DFT results

Formula  Case  Method  Remark  Result
the reaction CNC(CH3)(O)NC* → CNC(CH3)NC* + O* on Rh(111)  -  r2SCAN+rVV10//rev-vdW-DF2  not checked against measurements; the slab's lower magnetic state isn't used  surface reaction energy ΔE, each adsorbate in its own cell -1.49 eV
bond scission in CHC* to give CH* and a carbon adatom on the Al-terminated (110) facet of γ-TiAl  -  rev-vdW-DF2  not checked against measurements  surface reaction energy ΔE, each adsorbate in its own cell -0.14 eV
elementary step SiH2* + * → SiH* + H* on Ru(0001)  -  r2SCAN+rVV10//rev-vdW-DF2  not checked against measurements  surface reaction energy ΔE, each adsorbate in its own cell -0.11 eV
Cu(111) with 4.6 Cl/nm² on the terrace  etch step *CuCl + *Cl → CuCl2(g) (the Cu is an adatom, and takes Cl from the terrace), surface unit cell of 0.88 nm²  RPBE//r2SCAN+rVV10  not checked against measurements; its electronic state is in doubt; the open-shell product is less sure  ΔE_rxn (to separated products) 1.30 eV; desorption energy of the volatile product 1.78 eV
Mo(110) (clean surface)  reaction Mo(NtBu)2(NMe2)2 → Mo(NtBu)2(NMe2)* + NMe2* (Mo(NtBu)2(NMe2)2 = bis(tert-butylimido)bis(dimethylamido)molybdenum) at a full inhibitor layer of aniline (bound by aniline → C6H6N* + ½ H2; 2.6 per nm²), less one molecule per cell,, 1.54 nm² surface unit cell  optB88-vdW//r2SCAN+rVV10  not checked against measurements; a product has no bond to the surface, and might desorb  adsorbed-product state energy with respect to the isolated reactants -1.18 eV
reaction TiCpCl* → TiCl* + (Cp)* on Si-terminated C49-TiSi2(021) (axes a < c < b)  -  rev-vdW-DF2  this method puts whole depositions too far uphill; the surface itself rearranges  surface reaction energy ΔE, each adsorbate in its own cell 1.04 eV
elementary step SiHI2* → SiHI* + I* on Si-terminated MoSi2(10-11) (hexagonal phase)  -  optB88-vdW//rev-vdW-DF2  not checked against measurements; the surface itself rearranges; an adsorbate has partly split  surface reaction energy ΔE, each adsorbate in its own cell -0.70 eV
the reaction SiH* → H* + Si* on Si-terminated Mo3Si(110)  -  RPBE//rev-vdW-DF2  not checked against measurements  surface reaction energy ΔE, each adsorbate in its own cell 0.16 eV
pristine (100) surface of TiN  reaction BuCN → C5H8N* + H* (by C-H scission, on the surface's metal atoms; BuCN = pentanenitrile), 1.16 nm² surface unit cell  optB88-vdW//r2SCAN+rVV10  not checked against measurements  adsorbed-product state energy with respect to the isolated reactants -0.84 eV
the reaction Ti(Cp)* → Ti* + (Cp)* on Al-terminated Al3Ti(110)  -  optB88-vdW//rev-vdW-DF2  this method puts whole depositions too far uphill  surface reaction energy ΔE, each adsorbate in its own cell 1.97 eV
Ir(acac)2* + O* → Ir(CH3C(O)CC(CH3)O)(acac)* + OH* on Ir(211)  acac: acetylacetonate  r2SCAN+rVV10//rev-vdW-DF2  this method puts whole depositions too far uphill  surface reaction energy ΔE, each adsorbate in its own cell -0.31 eV
OH-terminated amorphous SiO2 (4.1 OH nm⁻²)  reaction [C4H12NSi]* + Mo(cht)(CO)3 → [C4H12NSi]Mo(cht)(CO)2* + CO (Mo(cht)(CO)3 = tricarbonyl(cycloheptatriene)molybdenum) at a full inhibitor layer of bis(dimethylamino)dimethylsilane (bound by SiMe2(NMe2)2 + H* → SiC4H12N* + C2H7N; 2.1 per nm²), 1.45 nm² surface unit cell  rev-vdW-DF2//r2SCAN+rVV10  not checked against measurements; one patch of a glass that a learned potential made; the reference layer relaxed to a lower form; the slab has a lower form  adsorbed-product state energy with respect to the isolated reactants 0.70 eV; reaction energy to the fully separated products, referenced to the separated reactants 0.81 eV
the reaction CNH2* → CNH* + H* on W(110)  -  r2SCAN+rVV10//rev-vdW-DF2  not checked against measurements  surface reaction energy ΔE, each adsorbate in its own cell -0.79 eV
hydroxylated monoclinic ZrO2(-111) with 4.5 bridging OH nm⁻²  reaction C4H10O3P* + H2O → BuPO3H2 + OH* at a full inhibitor layer of butylphosphonic acid (bound by BuPO3H2 + OH* → PC4H10O3* + H2O; 4.5 per nm²), 1.33 nm² surface unit cell  rev-vdW-DF2//r2SCAN+rVV10  r2SCAN+rVV10 missed its lab check on layers' densities and losses; other bonds change too; the reference surface relaxed to a lower form  reaction energy to the fully separated products, referenced to the separated reactants 1.66 eV; E_des of the gaseous product 1.31 eV
H-covered Si(001)-2×1, calculated in a cell of four dimers  reaction H* + H* → H2(g) (recombinative desorption) at neighbouring atoms of two dimers in one row (Si-H and Si-H), 1.18 nm² cell  r2SCAN+rVV10  not checked against measurements  reaction energy with products at infinite separation 2.31 eV; E_rxn, adsorbed final state, no desorption 2.27 eV; desorption energy of the gas-phase product 0.04 eV